{"formula": "KCrP2S7", "sg": "C2", "case": "As substituting for S (site 4 of 4), 4.76% As", "xc": "DFT-PBE", "total magnetic moment per cell [μ_B]": 8, "largest local spin magnetic moment μ_spin [μ_B]": 2.612}
{"formula": "Sb4SeTe5", "sg": "P-1", "case": "neutral Te vacancy (site 2 of 3), 30-atom cell", "xc": "PBE+D3(BJ)", "average outward movement of the atoms coordinating the defect site [Å]": -0.174, "largest displacement of a host atom [Å]": 0.361}